First-principles data

With RPBE//rev-vdW-DF2, we obtain for the reaction TiBr4(g) + SiCl4(g) + 4 H2(g) → TiSi(s) + 4 HBr(g) + 4 HCl(g) (remark: this method missed its lab check, putting depositions too far uphill) an electronic energy change of the reaction, ΔE of 6.02 eV, a ΔG at 200 °C with each gas at 1 bar of 4.49 eV, a ΔG at 300 °C with each gas at 1 bar of 4.18 eV and a ΔG at 400 °C with each gas at 1 bar of 3.88 eV.
With r²SCAN, we obtain for an In atom (bonded to 5 O; 2.58 Å from the defect) at interstitial H (charge +1; as a hydroxyl; nearest metals In at 2.6 Å, In at 2.6 Å, In at 2.9 Å, In at 3.0 Å and In at 3.2 Å) in In2O3 in the amorphous state (remark: such values missed their lab check, which had only other elements; a learned potential made the glass) a ¹¹⁵In quadrupole coupling C_Q (eQV_zz/h) of 165 MHz and an EFG asymmetry parameter η of 0.81.
Calculations on the gas-phase reaction Ru(thd)2 → Ru(thd) + thd (thd: 2,2,6,6-tetramethyl-3,5-heptanedionato) with ωB97M-V//PBE0-D3(BJ) (remark: not checked against measurements; a ground state's spin is unsure) yield a reaction enthalpy for bond cleavage at 298 K of 446.1 kJ/mol, a ΔrG (298 K, 1 bar) of 376 kJ/mol, a ΔrG (500 K, 1 bar) of 325 kJ/mol and a ΔrG (700 K, 1 bar) of 276 kJ/mol.
Calculations on the gas-phase reaction ZrCl4(PH3) → ZrCl4 + PH3 with a collision-limit estimate on CCSD(T)//PBE0-D3(BJ) (remark: not checked against measurements) yield a log₁₀ of the upper-bound high-pressure-limit rate coefficient in s⁻¹ at 200 °C of 12.5.
Calculations on the gas-phase dissociative ionization e⁻ + AlH2(NEtMe2) → AlH(NEtMe2) + H⁺ + 2 e⁻ with B2GP-PLYP-D3(BJ)//ωB97X-D3(BJ) (remark: not checked against measurements) yield a thermodynamic threshold energy at 0 K of 16.06 eV.
With r²SCAN+rVV10, we obtain for Ta in place of Hf paired with N in place of O at the 180° domain wall on (010) in polar orthorhombic (Pca21) Hf0.5Zr0.5O2 (with the tetragonal pattern reversed and the polar layers in register, which is locally Pbca, cations ordered in planes that alternate along c, charge 0, defect at (0, 0, 0) and (0.25, -0.25, -0.25) of the non-polar parent's cell, 3-fold O site, one defect per 53 Å² of wall, wall moving with oxygen crossing the cation plane) (remark: not checked against measurements) an activation energy for the domain wall to step through the defect (easier direction) of 0.763 eV, an energy barrier for the domain wall to step through the defect in the harder direction of 1.060 eV, an overall energy barrier for the domain wall to pass the defect, easier direction of 0.763 eV, an overall energy barrier for the domain wall to pass the defect, harder direction of 1.103 eV and a ΔE‡ for motion of the undefected domain wall, same area of wall of 0.743 eV.
Calculations on W on Ga's site with added H near the interface of amorphous SiO2 on amorphous InGaZnO4 (model 2) (2.5 Å into the amorphous InGaZnO4 from interface 1) with HSE (remark: one site in one model; the passivant doesn't stay bonded at the defect; its depth differs with its charge) yield a total spin moment in charge state +3 of 1 Bohr magnetons and a Hirshfeld spin population of the most spin-polarized atom, In, charge state +3 of 0.42 Bohr magnetons.
With rev-vdW-DF2//r²SCAN+rVV10, we obtain for the reaction [C4H9S]* + Hf(NMe2)4 → NMe2* + [C4H9S]Hf(NMe2)3* (Hf(NMe2)4 = tetrakis(dimethylamido)hafnium) at a full inhibitor layer of diethyl sulfide (bound by Et2S → C4H9S* + ½ H2; 2.7 per nm²) on bare Cu(111) (1.48 nm² cell) (remark: not checked against measurements) an ETS relative to the separated reactants of 1.42 eV, a ΔE‡ (from the adsorbed state) of 2.06 eV and a reaction energy from the separated reactants to the adsorbed products of 0.93 eV.
With transition-state theory on rev-vdW-DF2//r²SCAN+rVV10, we obtain for H2O adsorbed on a full inhibitor layer of benzaldehyde (bound by benzaldehyde → C7H5O* + ½ H2; 2.5 per nm²) on pristine Ru(0001) (1.57 nm² cell, gas at 10 Pa) (remark: r2SCAN+rVV10 missed its lab check on layers' densities and losses; includes a rearrangement of the surface) a lg θeq for molecular adsorption at 250 °C, with no reactions considered of -8.0.
Calculations on S_{O}-Mg_{Si} in α-quartz silicon dioxide in #154 (charge 0) with r²SCAN yield a Bader charge on a single O atom at 3.4 Å from the defect centre of -1.62 e, a Bader charge on a single Si atom at 3.4 Å from the defect centre of 3.21 e, an O Bader charge averaged over 2 atoms located 3.5 Å from the center of the defect of -1.62 e, a Bader charge on a single O atom at 3.9 Å from the defect centre of -1.63 e, a Bader charge on a single O atom at 4.1 Å from the defect centre of -1.62 e and a Bader charge on a single O atom at 4.2 Å from the defect centre of -1.61 e.
With transition-state theory on HSE06-D3(BJ)//r²SCAN+rVV10, we obtain for the etch step (*Ge)2(*GeBr)GeBr → the surface without it + GeBr2(g) (GeBr2 leaving, with its neighbour's Br) on Ge(100)-(2×1), with one Br on each dimer atom (1.28 nm² cell) (remark: r2SCAN+rVV10 missed its lab check on barriers; for the first to leave a perfect terrace; the products lie above the transition state) a base-10 logarithm of the rate constant over the barrier, in s⁻¹, at 25 °C of -39.2, a base-10 logarithm of the rate constant over the barrier, in s⁻¹, at 250 °C of -15.9 and a base-10 logarithm of the rate constant over the barrier, in s⁻¹, at 600 °C of -3.5.
With rev-vdW-DF2//r²SCAN+rVV10, we obtain for the reaction MoO2Cl* + H2 → MoHO2* + HCl on amorphous WO3 with 4.1 OH per nm² (a model of tungsten's native oxide), carrying the product of O-H* + MoO2Cl2 → O-MoO2Cl* + HCl (1.46 nm² cell) (remark: not checked against measurements; a lower path may exist; one patch of a glass that a learned potential made; the precursor's own reaction is doubtful) a ΔE‡ (from the adsorbed state) of 1.34 eV and an ETS relative to the separated reactants of 1.31 eV.
Calculations on the reaction NbCl2(g) + e⁻ → NbCl⁺(g) + Cl⁻(g) + e⁻ with CCSD(T)//ωB97X-D3(BJ) (remark: not checked against measurements) yield a thermodynamic threshold energy at 0 K of 8.74 eV.
Calculations on F at an interstitial site of the Σ5 (310)[001] symmetrical tilt boundary in CsCl-structured IrAl (one solute atom per 0.85 nm²) with r²SCAN (remark: not checked against measurements) yield an interstitial segregation energy from bulk IrAl at the lowest-energy segregation site (negative if exothermic) of -4.06 eV.
Calculations on 2H-MoS2 (space group P63/mmc) doped with 2.3×10²¹ cm⁻³ rhenium occupying 12.5% of the molybdenum sites (bulk layered crystal, periodic array of neutral dopants, at the undoped r2SCAN+rVV10 lattice, no spin-orbit coupling) with TASK on r²SCAN+rVV10 geometries (remark: not checked against measurements) yield a Fermi energy referenced to the CBM (RBA, dopant-free host, same electron density) of 0.135 eV and a DOS(EF) of the pristine host under equivalent rigid-band electron doping of 1.9e+22 per eV per cm³.
Calculations on Pca2₁ Hf0.5Zr0.5O2 with 3.12% Ca on cation sites, compensated by vacancies on 1.56% of O sites ((111) film at -2% biaxial strain, one quasi-random Zr16Hf15CaO63 cell) with LDA (remark: not checked against measurements) yield a mean static k value at fixed strain of 22.5, a κ along the surface normal of the film (static, fixed strain) of 23.8, a mean optical dielectric constant of 5.27, a static relative permittivity εr along the long axis a at constant strain of 19.2, a static relative permittivity εr along the b axis at constant strain of 23.3 and an εc at fixed strain (static, polar axis) of 24.9.
With HSE06 on r²SCAN geometries, we obtain for an O atom (bonded to 1 In and 2 Ga; 2.58 Å from the defect) at interstitial H (charge +1; as a hydroxyl; nearest metals Zn at 2.3 Å, In at 2.6 Å, In at 2.7 Å, In at 2.7 Å and Zn at 3.0 Å) in In-Ga-Zn oxide (amorphous, 5:1:3 metal atomic ratio) (remark: such values missed their lab check; a learned potential made the glass) a ¹⁷O C_Q of 5.60 MHz.
Calculations on the gas-phase dissociative electron attachment e⁻ + [LiH]2 → LiH⁻ + LiH with PBE0-D3(BJ)//ωB97X-D3(BJ) (remark: not checked against measurements) yield a thermodynamic threshold energy at 0 K of 1.56 eV.
Calculations on indium(III) phosphide (InP) in #216 (in compression along [110], other stresses relaxed) with r²SCAN (remark: not checked against measurements; in r2SCAN an instability sets in before the peak) yield an ideal compressive strength (first maximum of the true stress) of 23.8 GPa, a compressive strain (L0 − L)/L0 at the stress peak of 19 % and an ideal strength to Young's modulus ratio of 0.258.
Calculations on an O atom (bonded to 1 In and 2 Ga; 2.95 Å from the defect) at an O vacancy holding one H (charge +1; as H on metal; the missing O was bonded to 1 In, 1 Ga and 1 Zn; nearest metals Ga at 2.0 Å, Zn at 2.0 Å, In at 2.2 Å, In at 3.2 Å and In at 3.3 Å) in In-Ga-Zn oxide (amorphous, 4:2:3 metal atomic ratio) with HSE06 on r²SCAN geometries (remark: such values missed their lab check; a learned potential made the glass; includes a lasting rearrangement of the glass) yield a ¹⁷O C_Q of 4.91 MHz.
With HSE, we obtain for interstitial H near the interface of orthorhombic HfO2(100) on amorphous SiO2 (0.8 Å into the amorphous SiO2 from interface 2, bonded to 1 O at charge +1, bonded to 2 Hf at charge -1) (remark: one site in one model; its depth differs with its charge; this method missed its lab check; includes rebonding) a ΔQ (+1/-1) of 8.2 amu^½ Å.
Calculations on one F atom captured by the Al monovacancy in scandium trialuminide (Al3Sc) in #221 (F next to 1 Al and 2 Sc) with r²SCAN yield a lowest of the three local vibrational mode energies of F (host atoms fixed) of 25 meV, a ħω_2 of F in the frozen host (ω1 ≤ ω2 ≤ ω3) of 26 meV and an energy of the highest of the three local vibrational modes of F in a frozen host lattice of 47 meV.
Calculations on the gas-phase reaction CH2CHC(O)CHCHCCH → CHCCHCHCO + CH2CH with rev-vdW-DF2//PBE0-D3(BJ) (remark: not checked against measurements) yield a ΔH_298K of reaction of 345.0 kJ/mol.
With HSE, we obtain for the point defect Ru_{i} in gallium(III) nitride (GaN) (net spin 1 μB at charge +1 and 0 μB at charge 0, in a metastable form at charge 0) (remark: one charge is never the lowest (negative U); one charge would lose its carrier to a band; from an extrapolated curve; such values missed their lab check) an E(q = 0, Req of q = +1) − E(q = 0, Req of q = 0) of 1.22 eV and a Huang–Rhys factor on the q = 0 potential energy surface, starting from the q = +1 structure of 61.
With RPBE//r²SCAN+rVV10, we obtain for the etch step *NH + HCl(g) → Cl (on 1 Ti) + *NH-H (HCl splitting its H-Cl bond; once the site has reacted with 1 HCl) on bare (100) facet of TiN (1.16 nm² cell) (remark: not checked against measurements; a barrierless path may exist) a ΔE‡ relative to the adsorbed state of 0.52 eV, a transition state energy with respect to the separated reactants of 0.40 eV and an Ea,rev of 0.55 eV.
With TASK on r²SCAN geometries, we obtain for Sc-doped InGaZnO4 (R3m, 25% of Zn sites substituted, 3.1×10²¹ cm⁻³) (crystal with Ga and Zn in separate layers, periodic array of neutral dopants, at the undoped r2SCAN lattice, no spin-orbit coupling) (remark: not checked against measurements) a Fermi energy referenced to the CBM (RBA, dopant-free host, same electron density) of 1.899 eV and a DOS(EF) of the pristine host under equivalent rigid-band electron doping of 3.3e+21 per eV per cm³.
With harmonic transition-state theory on optB88-vdW//rev-vdW-DF2, we obtain for the decomposition of surface-bound NH3 to surface-bound NH2 and H on Mo(110) with 7.1 coadsorbed NH per nm² (1.12 nm² cell) (remark: the same calculation in rev-vdW-DF2 missed its lab check on clean surfaces' barriers; the layer rearranges into a lower form than its reference; the layer has a lower arrangement that the search missed; counts from the reactant's rearranged layer; the search may have missed a lower arrangement of the layer) a base-10 logarithm of the forward reaction rate constant in s⁻¹ at 200 °C of 7.0, a base-10 logarithm of the forward reaction rate constant in s⁻¹ at 300 °C of 7.9 and a base-10 logarithm of the forward reaction rate constant in s⁻¹ at 400 °C of 8.6.
With detailed balance with unit sticking on RPBE//rev-vdW-DF2, we obtain for AlI on Al/Rh-terminated RhAl(110) (remark: the same calculation in rev-vdW-DF2 missed its lab check on binding energies) a log₁₀ of the desorption rate coefficient in s⁻¹ at 200 °C of -11.6, a log₁₀ of the desorption rate coefficient in s⁻¹ at 300 °C of -6.7 and a log₁₀ of the desorption rate coefficient in s⁻¹ at 400 °C of -3.4.
With r²SCAN+rVV10, we obtain for the reaction Cl* + H* → HCl(g) (recombinative desorption) at an adatom and the nearest rest atom (Si-Cl and Si-H) on otherwise adsorbate-free Si(111)-2×2 with adatoms (1.54 nm² cell) (remark: this method missed its lab check on barriers; no saddle was found) a reaction barrier of 2.68 eV.
With LAK on r²SCAN geometries, we obtain for an In atom (neighbours O at 2.03, 2.06, 2.10 and 2.13 Å; nearest metal Zn at 3.08 Å; 2.5 Å from the defect) at an O vacancy (charge +1; the missing O was bonded to 1 In, 1 Ga and 2 Zn; nearest metals Ga at 1.8 Å, Zn at 2.0 Å, In at 2.5 Å, Zn at 2.6 Å and Ga at 3.2 Å) in In-Ga-Zn oxide (amorphous, 1:1:4 metal atomic ratio) (remark: not checked against measurements; a learned potential made the glass; the isotropic part lacks core polarization; this form is never the stable one in HSE06) an isotropic hyperfine parameter a for In-115 of 34.9 MHz, a smallest-magnitude principal value of the ¹¹⁵In hyperfine tensor of 31.3 MHz, a ¹¹⁵In A-tensor principal value (middle by absolute value) of 31.6 MHz and a largest-magnitude principal value of the ¹¹⁵In hyperfine tensor of 41.8 MHz.
With r²SCAN ΔSCF, we obtain for a vacancy of Al in rhombohedral LaAlO3 in R-3c (charge -3, atom: Al with 6 O at 1.81 to 1.92 Å, 3.8 Å from the defect) (remark: such values missed their lab check, which had only other elements) an Al 2p core-level shift (CLS) referenced to the ideal bulk crystal of -0.60 eV, an initial-state contribution to the Al 2p core-level shift relative to the perfect crystal of -0.56 eV and a final-state term of the Al 2p CLS (referenced to the defect-free bulk) of -0.04 eV.
Calculations on the gas-phase reaction Ru(chd)(CO)2 + Si(OH)(NH2)3 → RuH(OSi(NH2)3)(chd)(CO)2 (second reactant: a molecular model of a silanol on nitride; surface modeled: silicon nitride; chd: 1,3-cyclohexadiene) with r²SCAN-D4//ωB97X-D3(BJ) (remark: not checked against measurements; part of the path wasn't followed, so the barrier may be higher) yield an enthalpic barrier at 298 K from infinitely separated reactants along the singlet reaction path of 70.4 kJ/mol.